r2SCAN run on O at an interstitial site in amorphous In-Ga oxide (In:Ga = 1:1 at. ratio), charge 0, as a peroxide ion, with O bonded to Ga at 1.91 Å, In at 2.38 Å, and O bonded to In at 2.12 Å, In at 2.13 Å (remark: a learned potential made the glass) finished: O–O bond distance = 1.448 Å, highest harmonic wavenumber of the defect with the host atoms frozen = 934 cm-1, mean Bader charge on those oxygen atoms = -0.70 e